Q: What does PBEsol give for Mg4Al3GaAs4O4 (space group P1)?
A: The me* is 0.18 mₑ.

Q: What does r2SCAN give for CaS4W (space group I41/a, No. 88)?
A: The me* is 0.87 mₑ.

Task: estimate the N12 result for AgIn2LiSe3Te (space group P1, No. 1).
Answer: me* 0.12 mₑ

Q: What does MGGAC give for Po3SSr4 (space group Pm-3m, No. 221)?
A: The me* is 0.36 mₑ.

Q: What does r2SCAN give for BiCd2O6Sc (space group R3, No. 146)?
A: The me* is 0.29 mₑ.

Q: What does vdW-DF2 give for AlGa2InS4Se2 (space group P1, No. 1) (remark: doubtful: the gap is so narrow that the bands may be inverted)?
A: The me* is 0.18 mₑ.

Task: estimate the PBEsol result for Sr2YAgS4 (space group P2/m).
Answer: me* 0.46 mₑ

Q: What does BEEF-vdW give for Cd5MgS4Se2 (space group Pmm2, No. 25)?
A: The me* is 0.13 mₑ.